Simulation summary

* pristine AlN(10-10), B atom (bonded to 3 F, and to N of the surface) of intact adsorbed BF3, coverage 1.08 per nm²: PBEsol ΔSCF on r2SCAN+rVV10 geometries (remark: not checked against measurements; at best metastable, as a reacted form is lower; a bond of the surface opens) B 1s binding energy shift relative to B bonded to 3 F in gas-phase BF3 -3.60 eV
* cubic ruthenium metal (Fm-3m), in shear on (111) along [11-2], other stresses relaxed: RPBE (remark: past the first instability in r2SCAN) true stress in shear at 10.5% strain 14.1 GPa, true stress in shear at 14% strain 17.8 GPa, true stress in shear at 17.5% strain 20.3 GPa, true stress in shear at 21% strain 21.4 GPa, true stress in shear at 24.5% strain 20.6 GPa
* β-ZrF4(-111), reaction Zr* + 4 F* + 3 HNMe2(g) → Zr vacancy + ZrF(NMe2)3(g) + 3 HF(g) at a top Zr atom (originally bonded to 6 F), 1.80 nm² cell: rev-vdW-DF2//r2SCAN+rVV10 (remark: r2SCAN+rVV10 missed its lab check on which materials etch) overall energy of reaction per atom etched 5.43 eV
* the reaction CH3OH* → CH3O* + H* on Ir(211) precovered with 1.6 (Cp) per nm², 1.82 nm² cell: optB88-vdW//rev-vdW-DF2 (remark: the same calculation in rev-vdW-DF2 missed its lab check on clean surfaces' barriers) activation energy (Ea) relative to the adsorbed reactant state 0.51 eV, transition-state energy relative to the separately adsorbed products 1.25 eV
* bare tetragonal SrTiO3(001), SrO-ended, ordered monolayer of the sulfonic acid C8H18O3S (R-SO3H → RSO3* + H*, R = octyl, H* on a surface anion), 2.2 molecules per nm², 2 per cell: r2SCAN+rVV10 on rev-vdW-DF2 geometries (remark: this kind of calculation missed its lab check; such changes were mostly too negative) work function shift relative to the uncoated surface, from the vacuum potential step in the absence of band bending 1.37 eV
* Cl adatoms on Al-terminated D023-ZrAl3(110), 1.47 nm² cell: rev-vdW-DF2 (remark: the surface itself rearranges; at best metastable in rev-vdW-DF2; may be far too high, as forms that rebuild the surface were set aside) work function at an adsorbate density of 11.6 nm⁻² 5.23 eV, q_Bader per adsorbate (average, 11.6 nm⁻²) -0.82 e
* hydroxylated monoclinic HfO2(-111) with 2.3 terminal OH, 2.3 bridging OH and 2.3 H2O per nm², reaction O-H* + MgCp2 → O-Mg(C5H5)* + CpH (first ligand exchange), 1.31 nm² cell: HSE06-D3(BJ)//r2SCAN+rVV10 (remark: not checked against measurements) energy of the separated products relative to the separated reactants -1.57 eV, reaction energy ΔE, separated reactants → adsorbed products (before desorption) -1.84 eV, energy cost of desorbing the gaseous product from the surface 0.28 eV
* β-trisilicon tetranitride (P63/m), Al_{Si}-Mg_{Si} complex, charge 0, spin 1/2, about C1 symmetry, nucleus: Al with 4 N at 1.79 to 1.96 Å, part of the defect, 4.65 Å from the atom with the most spin: DD-PBE0 on HSE06 geometries (remark: the isotropic part lacks core polarization) a_iso(²⁷Al) -0.52 MHz, ²⁷Al anisotropic hyperfine constant b (A∥ = a + 2b) 0.22 MHz
* amorphous In3GaZn2O8 capped with amorphous Al2O3, O vacancy (charge 0; 2.1 Å into the amorphous Al2O3 from the interface; nearest its centre are Al at 1.5 Å, Al at 1.5 Å and O at 2.6 Å) in a stack: PBEsol on HSE06 geometries (remark: atoms' shifts narrowly missed their lab check; one small model of the interface) initial-state Al 2p binding energy shift due to the defect, for a single atom 3.3 Å from the defect centre 0.06 eV, initial-state ΔBE(O 1s) due to the defect (avg. of 2 atoms, lower ΔBE of 2 site types 3.4 Å from defect center) 0.05 eV, initial-state O 1s core-level shift (CLS) in binding energy due to the defect for a single atom at 3.4 Å from its centre (higher in value of 2 inequivalent sites there) 0.10 eV
* rearranged form of bare monoclinic ZrO2(001), after replacing 8.4 O per nm² by S, reaction O(surface) + 1/2 S2(g) → S(surface) + 1/2 O2(g), 1.07 nm² cell: rev-vdW-DF2//r2SCAN+rVV10 (remark: not checked against measurements; a rebuilt layer, which a real surface needn't reach) mean energy change of the reaction on going from zero to this coverage 1.88 eV
* H2O2 on the (0001) surface of cobalt: r2SCAN+rVV10//rev-vdW-DF2 (remark: the same calculation in rev-vdW-DF2 missed its lab check; some starts fell apart, so it may be short-lived) energy of adsorption (negative = exothermic) -0.68 eV, E_f (vs. H2O(g), H2(g)) 2.95 eV
* fluorinated β-Ga2O3(010), with 11.6 F per nm², ligand transfer F* + AlCl3 → Cl* + AlFCl2, which hands Cl to a top Ga atom (originally bonded to 3 F and 2 O), 1.37 nm² cell: rev-vdW-DF2//r2SCAN+rVV10 (remark: r2SCAN+rVV10 missed its lab check on barriers; a higher saddle may lie on the way; a more strongly bound state lies off this path; the surface is metastable, as it has a lower form) largest cumulative energy rise from any state to a later one on the reaction and desorption pathway 1.53 eV
* vacant O site near the interface of orthorhombic-phase HfO2(100) on amorphous SiO2, 0.4 Å into the orthorhombic HfO2 from interface 2, at a site bonded to 2 Hf: TASK (remark: one site in one model; a metastable level in HSE06; the same calculation in HSE06 missed its lab check) CTL (+2/+1) relative to the o-HfO2 VBM 4.25 eV, CTL (+1/0) relative to the o-HfO2 VBM 4.12 eV, CTL (0/-1) relative to the o-HfO2 VBM 5.10 eV, CTL (-1/-2) relative to the o-HfO2 VBM 4.83 eV
* rhombohedral antimony tritelluride (R-3m), Cd_{Sb} center: r2SCAN+rVV10 with HSE06 band edges (remark: this method missed its lab check) most positive stable charge 0.00 e, lowest thermodynamically stable charge state -1 e
* tetragonal PbZr0.5Ti0.5O3(001) thin film (space group P4mm) with copper (001) top and bottom electrodes shorted together, 16 cation planes thick, ending in (Zr,Ti)O2 below and PbO above, ordered alloy, fcc Cu strained to fit the film, single domain, polarized toward the top interface: PBEsol on r2SCAN+rVV10 geometries (remark: the same calculation in HSE06 missed its lab check) φBn at the interface where P points from the electrode into the film 1.20 eV, electron SBH at the interface on the head side of the polarization vector 0.76 eV, p-type Schottky barrier with polarisation pointing away from the interface 1.20 eV, hole barrier Φh at the interface with positive bound polarization charge 1.63 eV
* Sn-doped InN (P63mc, 2.78% of In sites substituted, 8.9×10²⁰ cm⁻³), periodic array of neutral dopants, at the undoped r2SCAN lattice, no spin-orbit coupling: LAK on r2SCAN geometries (remark: not checked against measurements) number of conduction-band electrons per donor 1